The (010) face of Cd3HgTe5Zn (Cm) (4.5 Å thick) was studied in r2SCAN (remark: doubtful: it includes the strain energy of another functional's geometry), where its E_surf equals 0.20 J m-2.
Within PBEsol, the (11-20) surface of Zr2NC (R-3m) (9.8 Å film) is found to have an E_surf of 3.25 J m-2.
Within r²SCAN+SOC, the (11-20) surface of ThPb (R-3m) (8.7 Å film) (remark: doubtful: it includes the strain energy of another functional's geometry) is found to have an E_surf of 0.93 J m-2.
The (11-20) face of C2Ge3Si3 (P3m1) (8.4 Å thick) was studied in PBE (remark: doubtful: it includes the strain energy of another functional's geometry), where its E_surf equals 0.31 J m-2.
The (100) face of CoNiSi2Ti2 (Pmn21) (5.5 Å thick) was studied in MACE-MPA-0 (machine-learned potential), where its E_surf equals 2.50 J m-2.
Within PW91, the (001) face of MoTa2 (Fmmm) (20.4 Å thick) (remark: doubtful: it includes the strain energy of another functional's geometry) is found to have an E_surf of 2.46 J m-2.
Within PET-MAD-S 1.6 (machine-learned potential), the (010) face of MnP-type PtSi (3.6 Å thick) is found to have an E_surf of 1.24 J m-2.
Within RPBE, the (010) surface of HfZrO4 (Pmmn) (7.2 Å film) (remark: doubtful: it includes the strain energy of another functional's geometry) is found to have an E_surf of 0.68 J m-2.
Within PBEsol, the (001) face of BaSi (Cmcm) (10.2 Å thick) is found to have an E_surf of 0.65 J m-2.
Within vdW-DF, the (111) face of L12 Fe3Pd (8.5 Å thick) (remark: doubtful: it includes the strain energy of another functional's geometry) is found to have an E_surf of 1.80 J m-2.
The (001) face of CrB-type BNi (5.9 Å thick) was studied in PBE (remark: doubtful: it includes the strain energy of another functional's geometry), where its E_surf equals 2.59 J m-2.
The (11-20) face of CN2TiW2 (P-6m2) (7.2 Å thick) was studied in PBEsol, where its E_surf equals 3.58 J m-2.
Within MACE-MPA-0 (machine-learned potential), the (010) face of N5Sc3Y2 (Immm) (9.3 Å thick) is found to have an E_surf of 1.17 J m-2.
The (010) face of NiSb2 (Pnnm) (6.4 Å thick) was studied in PBE, where its E_surf equals 0.84 J m-2.
The (001) surface of Co (Fm-3m) (5.2 Å film) was studied in SevenNet-l3i5 (machine-learned potential), where its E_surf equals 2.63 J m-2. Measurements on Co (Fm-3m) find a mean surface energy of 1.95 J/m² (solid-vapour, near melting point).
Within MACE-MPA-0 (machine-learned potential), the (001) face of Cu4Ni (C2/m) (16.3 Å thick) is found to have an E_surf of 1.51 J m-2.
Within PBE, the (110) face of Al2N5Sc3 (I4/mmm) (6.5 Å thick) (remark: doubtful: it includes the strain energy of another functional's geometry) is found to have an E_surf of 1.00 J m-2.
Within r²SCAN+rVV10, the (001) surface of MoPt2 (Immm) (16.5 Å film) (remark: doubtful: it includes the strain energy of another functional's geometry) is found to have an E_surf of 2.86 J m-2.
Within r2SCAN, the (110) face of AlSb (6.6 Å thick) (remark: doubtful: it includes the strain energy of another functional's geometry) is found to have an E_surf of 0.69 J m-2.
The (0001) surface of Fe2PtNi9 (P-3m1) (6.2 Å film) was studied in PBE, where its E_surf equals 2.09 J m-2.
Within LDA, the (100) face of Bi2Ga3P (Imm2) (8.5 Å thick) (remark: doubtful: it includes the strain energy of another functional's geometry) is found to have an E_surf of 0.54 J m-2.
Within r2SCAN, the (100) face of Ge3PtSr (I4mm) (4.5 Å thick) (remark: doubtful: it includes the strain energy of another functional's geometry) is found to have an E_surf of 0.79 J m-2.
Within PET-OMat-S (machine-learned potential), the (010) face of C2NbTa (R-3m) (4.7 Å thick) is found to have an E_surf of 2.97 J m-2.
Within SevenNet-0+D3(BJ) (machine-learned potential), the (001) surface of wolframite-type ScNbO4 (P2/c) (7.6 Å film) is found to have an E_surf of 1.48 J m-2.
The (001) face of beta-AlGaO3 (5.6 Å thick) was studied in MACE-MPA-0 (machine-learned potential), where its E_surf equals 1.76 J m-2.
The (001) face of rock-salt LaP (Fm-3m) (15.1 Å thick) was studied in PBE, where its E_surf equals 0.59 J m-2.
Within PET-MAD-S 1.6 (machine-learned potential), the (110) face of NV2 (I41/amd) (7.0 Å thick) is found to have an E_surf of 3.19 J m-2.
The (11-20) face of CoO2Pt (R-3m) (4.2 Å thick) was studied in PET-OMat-S (machine-learned potential), where its E_surf equals 1.41 J m-2.
The (11-20) face of CdHgSSe (R3m) (4.2 Å thick) was studied in PBE (remark: doubtful: it includes the strain energy of another functional's geometry), where its E_surf equals 0.15 J m-2.
The (100) face of CdCu2La2 (Cmmm) (4.3 Å thick) was studied in PBE, where its E_surf equals 0.98 J m-2.
Within PET-OMat-S (machine-learned potential), the (11-20) face of SSeZn2 (P3m1) (5.9 Å thick) is found to have an E_surf of 0.34 J m-2.
Within PBE, the (0001) surface of WRh3 (P63/mmc) (6.6 Å film) is found to have an E_surf of 2.43 J m-2.